DFT results

With rev-vdW-DF2, we obtain for the reaction Ir(MeCp)(cod)* → Ir(cyclo[CCH2CH2CHCHCH2CH2CH])(MeCp)* + H* on Ir(111) precovered with 7.4 O per nm² (1.61 nm² cell, cod: 1,5-cyclooctadiene) (remark: this method missed its lab check on clean surfaces' barriers; it binds differently on the clean surface; the clean surface's value is doubtful) an ETS(covered) − ETS(clean), both relative to the gas phase of 0.99 eV.
With PBE0-D3(BJ), we obtain for the gas-phase reaction Cu(iPr-amd) → CuH + CH3CH(CH3)NC(CH3)NC(CH3)CH3 (iPr-amd: N,N'-diisopropylacetamidinate) (remark: the same calculation in ωB97M-V missed its lab check on main-group barriers; the saddle lies below the separated products) an activation entropy at 298 K and 1 bar (one step) of -11 J/(mol K).